In2GaSb3 (space group Imm2) (+3.6% uniaxial strain along [100], other dimensions held) was studied in GGA-PBEsol, where its lowest zone-centre optic mode frequency (negative when imaginary) equals 41.51 1/cm. Within GGA-PBEsol, WGe2 (space group I4/mmm) (+0.5% biaxial strain in the (100) plane) is found to have a lowest zone-centre optic mode frequency (negative when imaginary) of 169.3 1/cm. HgMg3S2Se2 (space group P3m1) was studied in GGA-PBEsol, where its lowest zone-centre optic mode frequency (negative when imaginary) equals 28.00 1/cm. Within MACE-MPA-0 (machine-learned potential), SnSi7 (space group P-43m) (+1% biaxial strain in the (001) plane, other dimensions held) is found to have a lowest zone-centre optic mode frequency (negative when imaginary) of 108.1 1/cm. GaInN2 (space group P3m1, no. 156) (6 GPa) was studied in GFN1-xTB (tight binding), where its lowest zone-centre optic mode frequency (negative when imaginary) equals 74.99 1/cm. Within MACE-MPA-0 (machine-learned potential), IrLaGe3 (space group I4mm, no. 107) is found to have a lowest zone-centre optic mode frequency (negative when imaginary) of 83.20 1/cm. Within GGA-PBE, WTi (space group Pm-3m, no. 221) (under biaxial strain of -1% in the (001) plane) is found to have a lowest zone-centre optic mode frequency (negative when imaginary) of 240.0 1/cm. MoW (space group Cmmm, no. 65) (under biaxial strain of +2.4% in the (100) plane) was studied in DFT-LDA, where its lowest zone-centre optic mode frequency (negative when imaginary) equals 139.6 1/cm. soda niter (NaNO3) (under biaxial strain of +0.75% in the (0001) plane) was studied in GGA-PBEsol, where its lowest zone-centre optic mode frequency (negative when imaginary) equals 69.26 1/cm, its mean electronic dielectric constant ε∞ equals 2.277, its static refractive index n(0) averaged over directions equals 1.509 and its extraordinary minus ordinary refractive index equals -0.231. When unstrained NaNO3 (calcite type, R-3c) is measured, the size of the birefringence is 0.25 (single crystal, optically negative). When unstrained NaNO3 (nitratine, R-3c) is measured, the refractive index is 1.5 (at 589 nm, mean refractive index). Within GGA-PBEsol, HfZrO4 (space group I41/a) is found to have a lowest zone-centre optic mode frequency (negative when imaginary) of 85.90 1/cm, a mean electronic dielectric constant ε∞ of 5.365, a static refractive index n(0) averaged over directions of 2.316 and an extraordinary minus ordinary refractive index of -0.115. Cu3Ir (space group Fm-3m, no. 225) was studied in GGA-PBE, where its lowest zone-centre optic mode frequency (negative when imaginary) equals 137.7 1/cm. Within PET-MAD-S 1.6+D3(BJ) (machine-learned potential), K2NaGaAs2 (space group Ibam) is found to have a lowest zone-centre optic mode frequency (negative when imaginary) of 79.26 1/cm.